LAK predicts that Pd$_5$Pt [C2/m, #12] has a D(E) averaged from about 0.2 eV below to about 0.2 eV above E$_F$ of 1.953 states/eV per atom.

vdW-DF-cx predicts that Sn$_4$SiGe$_3$ [Pmm2, #25] has a D(E) averaged from about 0.2 eV below to about 0.2 eV above E$_F$ of 0.099 states/eV per atom.

PBEsol gives NbMgSr$_2$O$_6$ [C2/m, #12] (-1.5% biaxial strain in the (001) plane) a D(E) averaged from about 0.2 eV below to about 0.2 eV above E$_F$ of 0.756 states/eV per atom, an E(ε) − E(0) of 4.568 meV/atom and a ⟨σ$_∥$⟩ (tension positive) of -3.499 GPa.

PBEsol gives GaNi$_7$As$_2$ [I4/mmm, #139] (+2% biaxial strain in the (001) plane, other dimensions held) a D(E) averaged from about 0.2 eV below to about 0.2 eV above E$_F$ of 0.520 states/eV per atom, an E(ε) − E(0) of 10.89 meV/atom and a ⟨σ$_∥$⟩ (tension positive) of 6.953 GPa.

r2SCAN predicts that BiMg$_5$Ga$_2$ [I4/mmm, #139] has a D(E) averaged from about 0.2 eV below to about 0.2 eV above E$_F$ of 0.372 states/eV per atom.

r²SCAN-L gives MoAs2 [C2/m] a D(E) averaged from about 0.2 eV below to about 0.2 eV above E$_F$ of 0.362 states/eV per atom.

PBEsol gives 1T-palladium diselenide (+2.4% uniaxial strain along [0001]) a D(E) averaged from about 0.2 eV below to about 0.2 eV above E$_F$ of 0.412 states/eV per atom, an average electron speed at the Fermi level of 5.709 10⁵ m/s, an E(ε) − E(0) of 1.854 meV/atom and a uniaxial stress σ (positive in tension) of 1.323 GPa.

optB88-vdW gives Ir$_5$ZrHf$_4$ [P4/mmm, #123] a D(E) averaged from about 0.2 eV below to about 0.2 eV above E$_F$ of 0.773 states/eV per atom.

HISS predicts that InLi$_6$Ba$_2$ [P$\bar{3}$m1, #164] (remark: doubtful: the k-mesh, or the interpolation on it, may be too coarse) has a D(E) averaged from about 0.2 eV below to about 0.2 eV above E$_F$ of 0.451 states/eV per atom.

r2SCAN gives IrPt4Ag3 [P3m1] (+1% biaxial strain in the (0001) plane) a D(E) averaged from about 0.2 eV below to about 0.2 eV above E$_F$ of 1.014 states/eV per atom and a degree of spin polarisation around E$_F$ of -3.98 %.

PBEsol predicts that MgNb$_4$C$_2$As [P$\bar{6}$m2, #187] (on the lattice of Nb4ZnC2As) has a D(E) averaged from about 0.2 eV below to about 0.2 eV above E$_F$ of 0.317 states/eV per atom.

vdW-DF gives Ru$_7$Ag [Fm$\bar{3}$m, #225] (remark: doubtful) a D(E) averaged from about 0.2 eV below to about 0.2 eV above E$_F$ of 1.466 states/eV per atom.

PBEsol+SOC gives Nb6GaCo [Pm-3] a D(E) averaged from about 0.2 eV below to about 0.2 eV above E$_F$ of 1.212 states/eV per atom, a maximum atom-resolved spin moment of 0.467 μ_B and a maximum on-site orbital magnetic moment (absolute value) of 0.033 μ_B.

PBEsol predicts that ZnRhSr$_2$ [Amm2, #38] has a D(E) averaged from about 0.2 eV below to about 0.2 eV above E$_F$ of 0.531 states/eV per atom, an average electron speed at the Fermi level of 4.116 10⁵ m/s and a relative energy E$_{rel}$ (reference: R3m structure) of 51.69 meV/atom.

PBEsol predicts that V5CuOs4 [P4/mmm] (on the lattice of V5CuFe4) has a D(E) averaged from about 0.2 eV below to about 0.2 eV above E$_F$ of 1.128 states/eV per atom.

OFR2 gives LaAg4Al3 [R-3m] a D(E) averaged from about 0.2 eV below to about 0.2 eV above E$_F$ of 0.392 states/eV per atom.